DFT-r2SCAN gives Al2InScO6 (No. 146) (remark: doubtful: it includes the strain energy of another functional's geometry) a ΔE_mix vs. R3c InAlO3 and R3c ScAlO3 of 3.964 meV per atom.